Simulation summary

* Li4MoO5 (P-1): DD-PBE0 theoretical maximum bandgap in the neighbourhood of the Fermi energy 4.961 eV, theoretical HOMO-LUMO gap 4.961 eV
* BaCuSi (P2_13): PET-MAD-S 1.6 (machine-learned potential) formation energy from the elements -0.38 eV/atom